formula & symmetry & system & functional & result \\
\hline
monoclinic La2WN3(100) slab & C2/m & - & r2SCAN & E_vac − EF 1.71 eV \\
Hf2TaC2 & C2/c & interstitial O & r2SCAN & interstitial oxygen binding energy 5.03 eV; ΔV on adding one O atom -1.1 Å^3; O-induced change in net cell magnetic moment (one atom added) 0.00 Bohr magnetons \\
calcite-type VBO3 & R-3c & double counting: following, kelvin: 600 & r²SCAN+DMFT at 600 K, paramagnetic & largest long-time local moment (z component, paramagnetic DMFT) 1.98 Bohr magnetons; largest DMFT instantaneous local moment m_inst along the spin quantisation axis 2.15 Bohr magnetons \\
trigonal NaNi2Se2 & P-3m1 & - & r2SCAN & formation energy -0.54 eV atom⁻¹ \\